## Cu1 Na2 Sb1 (Cmcm), temperature: 600, doping: 19
scattering in proportion to the density of states in r2SCAN results
Seebeck coefficient at 600 K and an electron concentration of 10¹⁹ cm⁻³ (scattering rate proportional to the DOS): -235 μV/K
thermoelectric power for 10¹⁹ holes/cm³ at 600 K in the DOS scattering model: 278 μV/K

## Ca2 O10 Si3 Ti1 (P-1)
DFT-r2SCAN results
formation energy per atom: -3.2 eV atom⁻¹